{"compound": "wurtzite AlN(0001) thin-film capacitor with its top and bottom Al(111) electrodes shorted together", "system": "single-domain film of 8 cation layers, sharp interfaces, fcc Al electrodes strained to the film lattice, layer 1 at the interface P points away from", "method": "r2SCAN+rVV10", "remark": "not checked against measurements; an electrode reconstructed", "N(EF) in cation plane 1 [per eV per cation]": 0.0036, "N(EF) in cation plane 2 [per eV per cation]": 0.00034, "N(EF) in cation plane 3 [per eV per cation]": 3.4e-05, "N(EF) in cation plane 4 [per eV per cation]": 5.9e-06, "N(EF) in cation plane 5 [per eV per cation]": 3.9e-05, "N(EF) in cation plane 6 [per eV per cation]": 0.00034}
{"compound": "wurtzite Al0.67Sc0.33N(0001) thin-film capacitor with its top and bottom W(110) electrodes shorted together", "system": "8 cation planes thick, ordered alloy with zigzag chains of the rarer cation, bcc W strained to fit the film, abrupt single-domain model, planes counted from the interface that the polarization points away from", "method": "r2SCAN+rVV10", "remark": "not checked against measurements", "N(EF) in cation plane 1 [per eV per cation]": 0.047, "N(EF) in cation plane 2 [per eV per cation]": 0.0047, "N(EF) in cation plane 3 [per eV per cation]": 0.00064, "N(EF) in cation plane 4 [per eV per cation]": 0.00010, "N(EF) in cation plane 5 [per eV per cation]": 0.00023, "N(EF) in cation plane 6 [per eV per cation]": 0.0011}
{"compound": "a shorted capacitor of polar (Pca21) ZrO2 (001) between Ta(110) electrodes", "system": "8 cation planes thick, bcc Ta strained to fit the film, abrupt single-domain model, polarization counted from cubic fluorite, planes counted from the interface that the polarization points away from", "method": "r2SCAN+rVV10", "remark": "not checked against measurements", "N(EF) in cation plane 1 [per eV per cation]": 0.16, "N(EF) in cation plane 2 [per eV per cation]": 0.011, "N(EF) in cation plane 3 [per eV per cation]": 0.00090, "N(EF) in cation plane 4 [per eV per cation]": 9e-05, "N(EF) in cation plane 5 [per eV per cation]": 9e-05, "N(EF) in cation plane 6 [per eV per cation]": 0.0010}
{"compound": "Mo/o-Hf0.5Zr0.5O2/Mo stack in short circuit ((001)-oriented Pca2_1 film, (110)-oriented metal)", "system": "8 cation planes thick, ordered alloy, bcc Mo strained to fit the film, abrupt single-domain model, polarization counted from cubic fluorite, with Al in place of all the outermost cations and 1/2 O removed for each outermost cation at its top interface, polarized away from the top interface, planes counted from the interface that the polarization points away from", "method": "r2SCAN+rVV10", "remark": "not checked against measurements", "N(EF) in cation plane 1 [per eV per cation]": 0.013, "N(EF) in cation plane 2 [per eV per cation]": 0.0051, "N(EF) in cation plane 3 [per eV per cation]": 0.00039, "N(EF) in cation plane 4 [per eV per cation]": 3.1e-05, "N(EF) in cation plane 5 [per eV per cation]": 4.6e-05, "N(EF) in cation plane 6 [per eV per cation]": 0.00060}
{"compound": "a shorted capacitor of polar (Pca21) Hf0.5Zr0.5O2 (111) between Ru(0001) electrodes", "system": "6 cation planes thick, ordered alloy, hcp Ru strained to fit the film, abrupt single-domain model, polarization counted from cubic fluorite, polarized from bottom to top, with one added O atom in the top electrode, one per 45 Å², neutral cell, planes counted from the interface that the polarization points away from", "method": "r2SCAN+rVV10", "remark": "not checked against measurements", "N(EF) in cation plane 1 [per eV per cation]": 0.089, "N(EF) in cation plane 2 [per eV per cation]": 0.0052, "N(EF) in cation plane 3 [per eV per cation]": 0.00026, "N(EF) in cation plane 4 [per eV per cation]": 0.00029, "N(EF) in cation plane 5 [per eV per cation]": 0.0054, "N(EF) in cation plane 6 [per eV per cation]": 0.11}
{"compound": "short-circuited IrO2(100)/Pca2_1-Hf0.5Zr0.5O2(001)/IrO2(100) heterostructure with each electrode terminated by its O plane", "system": "8 cation planes thick, ordered alloy, rutile IrO2 strained to fit the film, abrupt single-domain model, polarization counted from cubic fluorite, planes counted from the interface that the polarization points away from", "method": "r2SCAN+rVV10", "remark": "not checked against measurements; the film became distorted at an interface", "N(EF) in cation plane 1 [per eV per cation]": 0.053, "N(EF) in cation plane 2 [per eV per cation]": 0.0031, "N(EF) in cation plane 3 [per eV per cation]": 0.00038, "N(EF) in cation plane 4 [per eV per cation]": 2.6e-05, "N(EF) in cation plane 5 [per eV per cation]": 1.6e-05, "N(EF) in cation plane 6 [per eV per cation]": 0.00016}
{"compound": "short-circuited metal-ferroelectric-metal capacitor of P4mm BaTiO3(001) with SrO-terminated SrRuO3(001) as the metal", "system": "ferroelectric thickness 17 cation layers, TiO2 terminal planes, -3% strain along both in-plane axes, cubic perovskite SrRuO3 contacts strained to match the film, abrupt interfaces, one domain, first layer next to the electrode that P points away from", "method": "r2SCAN+rVV10", "remark": "not checked against measurements", "N(EF) in cation plane 1 [per eV per cation]": 0.0052, "N(EF) in cation plane 2 [per eV per cation]": 0.00050, "N(EF) in cation plane 3 [per eV per cation]": 3.1e-05, "N(EF) in cation plane 4 [per eV per cation]": 2.5e-06, "N(EF) in cation plane 5 [per eV per cation]": 7.6e-07, "N(EF) in cation plane 6 [per eV per cation]": 3.4e-08}
{"compound": "wurtzite-phase GaN (0001) layer between two grounded Si-terminated NiSi2 (111) contacts", "system": "8 cation planes thick, fluorite-type NiSi2 strained to fit the film, abrupt single-domain model, planes counted from the interface that the polarization points away from", "method": "r2SCAN+rVV10", "remark": "not checked against measurements", "N(EF) in cation plane 1 [per eV per cation]": 0.015, "N(EF) in cation plane 2 [per eV per cation]": 0.0026, "N(EF) in cation plane 3 [per eV per cation]": 0.00044, "N(EF) in cation plane 4 [per eV per cation]": 0.00012, "N(EF) in cation plane 5 [per eV per cation]": 0.00019, "N(EF) in cation plane 6 [per eV per cation]": 0.00094}